Relaxed structures from a DFT study of SiH2Cl adsorbed on Si-terminated tetragonal WSi2(112) precovered with 14.5 F per nm²

They can include metastable forms and reference structures, such as a clean host or a free molecule. Learned potentials proposed many of the starting structures, and made any amorphous part.

A slab (ClF18H2Si61W24), relaxed in rev-vdW-DF2 with the first 48 atoms held:
106
Lattice="12.8777 0 0 -3.2607 9.6582 0 0 0 25" pbc="T T F"
Si 3.079 3.092 6
Si 9.518 3.092 6
Si -0.154 6.311 6
Si 6.285 6.311 6
Si 3.051 9.531 6
Si 9.49 9.531 6
Si 5.51 2.3 6.67
Si 11.949 2.3 6.67
Si 2.276 5.519 6.67
Si 8.715 5.519 6.67
Si -0.957 8.739 6.67
Si 5.482 8.739 6.67
W 1.479 1.485 7.322
W 7.918 1.485 7.322
W 4.685 4.705 7.322
W 11.124 4.705 7.322
W 1.451 7.924 7.322
W 7.89 7.924 7.322
Si 3.887 0.671 7.973
Si 10.326 0.671 7.973
Si 0.654 3.89 7.973
Si 7.093 3.89 7.973
Si 3.86 7.109 7.973
Si 10.299 7.109 7.973
Si 3.085 3.098 8.643
Si 9.524 3.098 8.643
Si -0.148 6.317 8.643
Si 6.29 6.317 8.643
Si 3.057 9.537 8.643
Si 9.496 9.537 8.643
W 5.493 2.283 9.294
W 11.932 2.283 9.294
W 2.26 5.503 9.294
W 8.699 5.503 9.294
W -0.973 8.722 9.294
W 5.465 8.722 9.294
Si 1.462 1.468 9.946
Si 7.901 1.468 9.946
Si 4.668 4.688 9.946
Si 11.107 4.688 9.946
Si 1.435 7.907 9.946
Si 7.874 7.907 9.946
Si 3.893 0.676 10.616
Si 10.332 0.676 10.616
Si 0.66 3.896 10.616
Si 7.099 3.896 10.616
Si 3.866 7.115 10.616
Si 10.304 7.115 10.616
W 3.052 3.072 11.198
W 6.266 6.289 11.235
W 3.046 9.517 11.228
W 9.508 3.089 11.317
W -0.174 6.322 11.274
W 9.487 9.509 11.255
Si 5.475 2.275 11.955
Si 2.255 5.505 11.988
Si 8.608 5.496 12.046
Si 5.465 8.652 11.961
Si -1.012 8.768 12.038
Si 11.962 2.212 12.056
Si 11.072 4.67 12.468
Si 7.86 7.912 12.477
Si 1.482 7.955 12.537
Si 7.829 1.397 12.65
Si 1.519 1.53 12.553
Si 4.608 4.632 12.618
W 10.329 0.649 13.211
W 3.952 0.726 13.195
W 0.704 3.946 13.209
W 7.082 3.879 13.246
W 3.89 7.112 13.153
W 10.312 7.187 13.237
Si 3.088 3.072 13.774
Si -0.441 6.019 13.764
Si 2.99 9.425 13.786
Si 9.283 2.843 13.898
Si 8.832 8.891 14.421
Si 5.577 5.772 14.455
Si 5.203 9.069 14.615
F 2.65 0.109 15.086
Si 11.586 1.677 15.08
F -0.364 3.072 15.064
Si 8.078 5.17 15.11
F 9.471 6.079 15.097
F 2.655 6.307 15.111
F 0.366 7.587 15.148
Si -1.192 8.212 15.073
F 0.192 0.771 15.244
F 6.178 2.787 15.161
F 10.063 3.629 15.162
F 7.068 6.602 15.319
Si 5.012 1.608 15.372
Si 1.703 4.969 15.378
F 5.1 5.245 15.907
F 8.53 8.475 15.958
F 5.806 0.559 16.326
F 2.578 4.136 16.415
F 0.542 5.433 16.399
F 4.048 2.188 16.498
F 11.116 1.648 16.602
F 8.036 4.658 16.612
F -1.664 8.02 16.576
Si 5.221 9.049 17.002
H 8.258 0.791 17.456
H 6.545 8.549 17.451
Cl 3.785 7.786 17.775

A slab (ClF18H2Si61W24), relaxed in rev-vdW-DF2 with the first 48 atoms held:
106
Lattice="12.8777 0 0 -3.2607 9.6582 0 0 0 25" pbc="T T F"
Si 3.079 3.092 6
Si 9.518 3.092 6
Si -0.154 6.311 6
Si 6.285 6.311 6
Si 3.051 9.531 6
Si 9.49 9.531 6
Si 5.51 2.3 6.67
Si 11.949 2.3 6.67
Si 2.276 5.519 6.67
Si 8.715 5.519 6.67
Si -0.957 8.739 6.67
Si 5.482 8.739 6.67
W 1.479 1.485 7.322
W 7.918 1.485 7.322
W 4.685 4.705 7.322
W 11.124 4.705 7.322
W 1.451 7.924 7.322
W 7.89 7.924 7.322
Si 3.887 0.671 7.973
Si 10.326 0.671 7.973
Si 0.654 3.89 7.973
Si 7.093 3.89 7.973
Si 3.86 7.109 7.973
Si 10.299 7.109 7.973
Si 3.085 3.098 8.643
Si 9.524 3.098 8.643
Si -0.148 6.317 8.643
Si 6.29 6.317 8.643
Si 3.057 9.537 8.643
Si 9.496 9.537 8.643
W 5.493 2.283 9.294
W 11.932 2.283 9.294
W 2.26 5.503 9.294
W 8.699 5.503 9.294
W -0.973 8.722 9.294
W 5.465 8.722 9.294
Si 1.462 1.468 9.946
Si 7.901 1.468 9.946
Si 4.668 4.688 9.946
Si 11.107 4.688 9.946
Si 1.435 7.907 9.946
Si 7.874 7.907 9.946
Si 3.893 0.676 10.616
Si 10.332 0.676 10.616
Si 0.66 3.896 10.616
Si 7.099 3.896 10.616
Si 3.866 7.115 10.616
Si 10.304 7.115 10.616
W 3.062 3.071 11.227
W -0.168 6.297 11.231
W 3.03 9.515 11.236
W 9.482 9.528 11.23
W 9.506 3.089 11.258
W 6.28 6.298 11.253
Si 11.908 2.297 11.891
Si 2.249 5.432 11.948
Si -0.996 8.696 11.91
Si 5.43 2.233 12.081
Si 8.687 5.482 12.057
Si 5.418 8.691 12.05
Si 1.482 1.463 12.485
Si 7.888 1.49 12.485
Si 4.681 4.697 12.483
Si 1.434 7.917 12.541
Si 7.909 7.952 12.513
Si 11.17 4.768 12.599
W 3.835 0.63 13.241
W 10.387 0.767 13.172
W 0.657 3.851 13.176
W 3.828 7.092 13.23
W 10.351 7.191 13.176
W 7.114 3.931 13.259
Si 9.165 9.212 14.131
Si 8.995 2.504 14.306
Si 11.958 2.348 14.461
Si 2.015 5.731 14.467
Si 5.605 5.667 14.454
Si -0.477 5.992 14.481
Si -0.825 8.626 14.506
Si 2.446 8.925 14.547
Si 2.222 2.459 14.564
F 6.117 2.862 15.045
F 9.191 6.481 15.018
F 6.186 9.462 15.005
F 6.859 0.368 15.09
Si 4.761 1.885 15.135
Si 8.473 4.976 15.099
Si 5.145 8.146 15.063
F 6.606 7.12 15.202
F 9.973 4.229 15.307
F 3.69 3.282 15.386
F 9.065 9.163 15.749
F 8.674 2.152 15.85
F 5.219 5.208 15.949
F 1.716 1.875 15.984
F 2.228 5.438 16.048
F 1.924 8.374 15.976
F 11.789 2.33 16.056
F -0.978 8.692 16.108
F 7.901 4.973 16.577
F 4.78 8.155 16.606
F 4.833 1.454 16.659
Si -0.494 5.821 16.914
H -0.14 4.402 17.186
H 0.494 6.785 17.449
Cl 10.577 6.229 17.814

A slab (F18Si60W24), relaxed in rev-vdW-DF2 with the first 48 atoms held:
102
Lattice="12.8777 0 0 -3.2607 9.6582 0 0 0 25" pbc="T T F"
Si 3.079 3.092 6
Si 9.518 3.092 6
Si -0.154 6.311 6
Si 6.285 6.311 6
Si 3.051 9.531 6
Si 9.49 9.531 6
Si 5.51 2.3 6.67
Si 11.949 2.3 6.67
Si 2.276 5.519 6.67
Si 8.715 5.519 6.67
Si -0.957 8.739 6.67
Si 5.482 8.739 6.67
W 1.479 1.485 7.322
W 7.918 1.485 7.322
W 4.685 4.705 7.322
W 11.124 4.705 7.322
W 1.451 7.924 7.322
W 7.89 7.924 7.322
Si 3.887 0.671 7.973
Si 10.326 0.671 7.973
Si 0.654 3.89 7.973
Si 7.093 3.89 7.973
Si 3.86 7.109 7.973
Si 10.299 7.109 7.973
Si 3.085 3.098 8.643
Si 9.524 3.098 8.643
Si -0.148 6.317 8.643
Si 6.29 6.317 8.643
Si 3.057 9.537 8.643
Si 9.496 9.537 8.643
W 5.493 2.283 9.294
W 11.932 2.283 9.294
W 2.26 5.503 9.294
W 8.699 5.503 9.294
W -0.973 8.722 9.294
W 5.465 8.722 9.294
Si 1.462 1.468 9.946
Si 7.901 1.468 9.946
Si 4.668 4.688 9.946
Si 11.107 4.688 9.946
Si 1.435 7.907 9.946
Si 7.874 7.907 9.946
Si 3.893 0.676 10.616
Si 10.332 0.676 10.616
Si 0.66 3.896 10.616
Si 7.099 3.896 10.616
Si 3.866 7.115 10.616
Si 10.304 7.115 10.616
W 3.063 3.069 11.234
W 3.03 9.514 11.241
W 9.482 9.528 11.238
W 9.506 3.086 11.255
W -0.163 6.301 11.266
W 6.278 6.298 11.255
Si 11.911 2.291 11.887
Si 2.284 5.425 11.942
Si -1.005 8.719 11.904
Si 5.431 2.23 12.09
Si 8.677 5.488 12.054
Si 5.418 8.689 12.055
Si 1.482 1.455 12.492
Si 7.888 1.49 12.487
Si 4.697 4.695 12.489
Si 7.896 7.955 12.519
Si 11.121 4.733 12.589
Si 1.437 7.911 12.56
W 10.387 0.772 13.172
W 0.656 3.85 13.169
W 10.333 7.184 13.151
W 3.833 0.626 13.257
W 7.128 3.939 13.271
W 3.836 7.082 13.251
Si -0.232 6.232 13.851
Si 9.184 9.234 14.106
Si 8.999 2.506 14.297
Si 11.946 2.376 14.467
Si 2.07 5.725 14.539
Si 5.633 5.667 14.464
Si 2.231 2.457 14.559
Si -0.828 8.631 14.552
Si 2.452 8.924 14.569
F 9.266 6.511 15.035
F 6.19 9.468 15.012
F 6.86 0.364 15.117
Si 4.768 1.892 15.142
F 6.126 2.864 15.057
Si 8.543 4.998 15.101
Si 5.16 8.144 15.076
F 6.628 7.128 15.205
F 10.043 4.279 15.309
F 3.691 3.296 15.383
F 9.123 9.215 15.73
F 8.701 2.185 15.853
F 1.728 1.863 15.975
F 5.248 5.211 15.961
F 1.915 8.359 15.985
F 11.82 2.383 16.063
F 2.086 5.472 16.124
F -0.969 8.517 16.144
F 7.988 5.021 16.587
F 4.798 8.151 16.618
F 4.829 1.466 16.667
